Computed values

B2GP-PLYP-D3(BJ)//ωB97X-D3(BJ) run on the gas-phase dissociative ionization e⁻ + P(tBu) → P⁺ + tBu + 2 e⁻ (remark: not checked against measurements) finished: thermochemical reaction threshold ΔE(0 K) = 12.71 eV
r²SCAN-D4//ωB97X-D3(BJ) run on CO⁺ + Cr(CO)2 + 2e⁻ fragmentation channel of gas-phase Cr(CO)3 under electron impact (remark: not checked against measurements; a ground state's spin is unsure) finished: thermochemical reaction threshold ΔE(0 K) = 15.26 eV
ωB97M-V//ωB97X-D3(BJ) run on gas-phase dissociative ionization e⁻ + SiMe3(NHtBu) → SiMe3⁺ + NHtBu + 2 e⁻ (remark: not checked against measurements) finished: thermochemical reaction threshold ΔE(0 K) = 10.50 eV
r²SCAN-D4//ωB97X-D3(BJ) run on gas-phase dissociative ionization e⁻ + Hacac → CH3C(O)CHC(CH2)OH + H⁺ + 2 e⁻, parent molecule: acetylacetone (enol) finished: thermochemical reaction threshold ΔE(0 K) = 17.28 eV
PBE0-D3(BJ)//ωB97X-D3(BJ) run on gas-phase dissociative electron attachment e⁻ + ReO3(OMe) → ReO3 + OCH3⁻ (remark: not checked against measurements) finished: thermochemical reaction threshold ΔE(0 K) = 2.73 eV
B2GP-PLYP-D3(BJ)//ωB97X-D3(BJ) run on gas-phase dissociative ionization e⁻ + ZnH(NHtBu) → ZnH⁺ + NHtBu + 2 e⁻ (remark: not checked against measurements) finished: thermochemical reaction threshold ΔE(0 K) = 11.27 eV
PBE0-D3(BJ)//ωB97X-D3(BJ) run on gas-phase dissociative electron attachment e⁻ + TeH(OMe) → Te(OMe) + H⁻ (remark: not checked against measurements) finished: thermochemical reaction threshold ΔE(0 K) = 1.96 eV
ωB97M-V//ωB97X-D3(BJ) run on gas-phase DEA reaction PbO2 + e⁻ → PbO + O⁻ (remark: not checked against measurements) finished: thermochemical reaction threshold ΔE(0 K) = 0.11 eV
CCSD(T)//ωB97X-D3(BJ) run on gas-phase DEA reaction AsOBr + e⁻ → AsBr + O⁻ (remark: not checked against measurements) finished: thermochemical reaction threshold ΔE(0 K) = 3.77 eV
B2GP-PLYP-D3(BJ)//ωB97X-D3(BJ) run on gas-phase dissociative ionization e⁻ + CrMe2 → CrMe + CH3⁺ + 2 e⁻ (remark: not checked against measurements) finished: thermochemical reaction threshold ΔE(0 K) = 11.70 eV
CCSD(T)//ωB97X-D3(BJ) run on gas-phase dissociative electron attachment e⁻ + AlMe2Et → AlMeEt⁻ + CH3 (remark: not checked against measurements) finished: thermochemical reaction threshold ΔE(0 K) = 2.49 eV
r²SCAN-D4//ωB97X-D3(BJ) run on the gas-phase dissociative ionization e⁻ + ZrF4(py) → ZrF3(py) + F⁺ + 2 e⁻, py: pyridine (remark: not checked against measurements) finished: thermochemical reaction threshold ΔE(0 K) = 23.87 eV
PBE0-D3(BJ)//ωB97X-D3(BJ) run on gas-phase dissociative electron attachment e⁻ + AsCl2(NHtBu) → AsCl2 + NHtBu⁻ (remark: not checked against measurements) finished: thermochemical reaction threshold ΔE(0 K) = 2.13 eV
ωB97M-V//ωB97X-D3(BJ) run on the gas-phase dissociative ionization e⁻ + AsH2(SMe) → AsH2⁺ + SMe + 2 e⁻ (remark: not checked against measurements) finished: thermochemical reaction threshold ΔE(0 K) = 11.73 eV
ωB97M-V//ωB97X-D3(BJ) run on polar dissociation of an isolated MoOF2 molecule to MoOF⁺ and F⁻ by electron impact (remark: not checked against measurements) finished: thermochemical reaction threshold ΔE(0 K) = 10.64 eV
B2GP-PLYP-D3(BJ)//ωB97X-D3(BJ) run on dissociative electron ionisation of an isolated SbHCl2 molecule giving neutral SbCl2, H⁺ and 2 outgoing electrons (remark: not checked against measurements) finished: thermochemical reaction threshold ΔE(0 K) = 16.08 eV